Pb₄GeSe₃Te₂ (space group R3m) was studied in DFT (r2SCAN), where its CBM effective mass equals 0.19 m_0.

Within rVV10, MgMoO4 (space group I41/amd) is found to have a CBM effective mass of 1.66 m_0.

CsRbLi₂Se₂ (space group P4mm) was studied in DFT (PBEsol), where its CBM effective mass equals 0.26 m_0.

Within DFT (LDA), Mg₃HgS₄ (space group P4̄3m) is found to have a CBM effective mass of 0.20 m_0.

Within DFT (LDA), Cs₃KPb₄O₆ (space group R3) is found to have a CBM effective mass of 0.41 m_0.

LiCuTe (space group F4̄3m) was studied in SG4, where its CBM effective mass equals 0.12 m_0.

Within BEEF-vdW, KAlSe₂ (space group R3̄m) is found to have a CBM effective mass of 0.17 m_0.

In₂Ga₂STeSe₂ (space group Pm) was studied in HSE06+D3(BJ), where its CBM effective mass equals 0.19 m_0.

MgBeSe₂ (space group Cm) was studied in DFT (PBEsol) (remark: doubtful), where its CBM effective mass equals 0.43 m_0.

Within DFT (PBEsol), BaTiAs₂O₈ (space group P3̄m1) (remark: doubtful) is found to have a CBM effective mass of 0.90 m_0.

Within r2SCAN+rVV10+SOC, Ga2AlB2As5 (space group R3m) is found to have a CBM effective mass of 0.22 m_0.

Within DFT (PBEsol), Zn2Cd4SeTe5 (space group P3m1) is found to have a CBM effective mass of 0.06 m_0.